crystal  system  theory  result
transition state of the gas-phase reaction MoOF4 + HOSiH2OSiH2OH → Mo(OSiH2OSiH2OH)(OH)F4  singlet path; second reactant: a molecular model of a pair of neighbouring silanols; surface modeled: silica  ωB97X-V  absolute frequency of the imaginary mode 1334 cm-1; net charge of the first reactant fragment from Hirshfeld population analysis 0.05 e
transition state of the gas-phase reaction Ru(EtCp)(dmpd) + C6H5OH → Ru(OC6H5)(EtCp) + Hdmpd  singlet path; second reactant: a molecular model of a phenolic hydroxyl; surface modeled: an oxidised carbon mask, or a resist; Hdmpd: 2,4-dimethyl-1,3-pentadiene, dmpd: 2,4-dimethylpentadienyl  ωB97X-D3(BJ)  absolute frequency of the imaginary mode 1351 cm-1; net charge of the first reactant fragment from Hirshfeld population analysis 0.10 e
SiF₄ + AlH(CH₃)₂ → SiHF₃ + Al(CH₃)₂F ligand-exchange transition state in the gas phase  singlet PES, step 1/2  ωB97X-D3(BJ)  absolute frequency of the imaginary mode 67 cm-1; net charge of the first reactant fragment from Hirshfeld population analysis 0.08 e
transition state for the oxidative addition reaction Mo(CO)₅ + H₂O → MoH(OH)(CO)₅ in the gas phase  on the singlet potential energy surface  ωB97X-D3(BJ)  absolute frequency of the imaginary mode 1105 cm-1; length of the additional C-H bond between the two reactants 1.69 Å; MBO of the extra C–H bond between the two reactants 0.20; net charge of the first reactant fragment from Hirshfeld population analysis 0.21 e
first-order saddle point along the gas-phase abstraction path from GeCl₂ + SiH₃ to GeCl + SiH₃Cl  on the doublet potential energy surface  ωB97X-D3(BJ)  absolute frequency of the imaginary mode 203 cm-1; length of the additional Ge-Si bond between the two reactants 2.64 Å; MBO of the extra Ge–Si bond between the two reactants 0.55; net charge of the first reactant fragment from Hirshfeld population analysis -0.06 e; total spin population on the atoms of the first reactant 0.69
abstraction transition state of MoOCl₄(g) + H(g) → MoOCl₃(g) + HCl(g)  on the doublet potential energy surface  ωB97X-D3(BJ)  absolute frequency of the imaginary mode 446 cm-1; net charge of the first reactant fragment from Hirshfeld population analysis -0.03 e; total spin population on the atoms of the first reactant 0.17
saddle point of the gas-phase MoOF₄ + Si(NH₂)(OSiH₃)₃ → MoO(NH₂)F₃ + SiF(OSiH₃)₃ reaction  singlet path; second reactant: a molecular model of an amino group on oxide; surface modeled: silicon oxynitride  ωB97X-D3(BJ)  absolute frequency of the imaginary mode 61 cm-1; net charge of the first reactant fragment from Hirshfeld population analysis 0.04 e
transition state of the gas-phase reaction Hf(CH3O)(MeCp)2(CH3) + Si(NH2)4 → Hf(MeCp)2(CH3)(NH2) + Si(NH2)3(OCH3)  singlet path, step 1 of 2; second reactant: a molecular model of an amino group; surface modeled: silicon nitride  ωB97X-D3(BJ)  absolute frequency of the imaginary mode 91 cm-1; net charge of the first reactant fragment from Hirshfeld population analysis -0.05 e
Nb(CH₃O)₅ + SiH₂Cl₂ → Nb(CH₃O)₄Cl + SiH₂ClOCH₃ ligand-exchange transition state in the gas phase  singlet PES, step 1/2  ωB97X-D3(BJ)  absolute frequency of the imaginary mode 38 cm-1; net charge of the first reactant fragment from Hirshfeld population analysis 0.01 e
first-order saddle point along the gas-phase abstraction path from SiHCl₃ + NH₂ to SiCl₃ + NH₃  on the doublet potential energy surface  ωB97X-D3(BJ)  absolute frequency of the imaginary mode 1003 cm-1; length of the additional Si-N bond between the two reactants 2.99 Å; MBO of the extra Si–N bond between the two reactants 0.14; net charge of the first reactant fragment from Hirshfeld population analysis 0.01 e; total spin population on the atoms of the first reactant 0.31
the transition state of the gas-phase ligand exchange WCl5 + SiH3N(CH3)2 → W(N(CH3)2)Cl4 + SiH3Cl  doublet path  ωB97X-D3(BJ)  absolute frequency of the imaginary mode 112 cm-1; net charge of the first reactant fragment from Hirshfeld population analysis -0.01 e; total spin population on the atoms of the first reactant 0.99
the transition state of the gas-phase ligand exchange IrF6 + BH3 → IrHF5 + BH2F  quartet path, step 2 of 2  ωB97X-D3(BJ)  absolute frequency of the imaginary mode 710 cm-1; length of the additional F-B bond between the two reactants 1.60 Å; MBO of the extra F–B bond between the two reactants 0.57; net charge of the first reactant fragment from Hirshfeld population analysis -0.05 e; total spin population on the atoms of the first reactant 2.28
transition state of the gas-phase reaction Si(CH3)3(N(CH3)2) + Si(OH)3(Si(OH)3) → Si(CH3)3(Si(OH)3) + Si(OH)3(N(CH3)2)  singlet path; second reactant: a molecular model of an oxygen vacancy, which is an Si-Si bond; surface modeled: silica  ωB97X-D3(BJ)  absolute frequency of the imaginary mode 25 cm-1; net charge of the first reactant fragment from Hirshfeld population analysis 0.25 e
the transition state of the gas-phase reaction WCl5 + cyclo[NHSiH2NHSiH2] → W(cyclo[NSiH2NHSiH2])Cl4 + HCl  doublet path; second reactant: a molecular model of a silazane ring of two Si; surface modeled: silicon nitride  ωB97X-D3(BJ)  absolute frequency of the imaginary mode 757 cm-1; net charge of the first reactant fragment from Hirshfeld population analysis -0.04 e; total spin population on the atoms of the first reactant 0.99
NbCl₅ + Al(C₂H₅)₃ → Nb(C₂H₅)Cl₄ + Al(C₂H₅)₂Cl ligand-exchange transition state in the gas phase  singlet PES, step 2/2  ωB97X-D3(BJ)  absolute frequency of the imaginary mode 52 cm-1; net charge of the first reactant fragment from Hirshfeld population analysis -0.09 e
the transition state of the gas-phase protolysis ZnCl2 + HCOOH → Zn(HCOO)Cl + HCl  singlet path  ωB97X-D3(BJ)  absolute frequency of the imaginary mode 118 cm-1; net charge of the first reactant fragment from Hirshfeld population analysis 0.19 e